Simulation summary

transition-state theory on optB88-vdW//r2SCAN+rVV10 (no better than guessing on published processes) run on pair of bare W(110) and, as its reference, amorphous SiO2 with 4.1 OH/nm², initial uptake of (cyclopentadienyl)trimethoxohafnium after the inhibitor acetylacetone (enol) (100 Pa; a full layer wherever it stays), precursor at 10 Pa (remark: r2SCAN+rVV10 missed its lab check on sticking probabilities; first steps on ideal surfaces, not a film's selectivity; one patch of a glass that a learned potential made; the slab has a lower form; this approach missed its lab check on selectivity; uptake on W(110) is rough) finished: log10 of the uptake rate ratio of W(110) to SiO2 at 150 °C = -19.1, log10 of the uptake rate ratio of W(110) to SiO2 at 250 °C = -17.6, log10 of the uptake rate ratio of W(110) to SiO2 at 350 °C = -16.5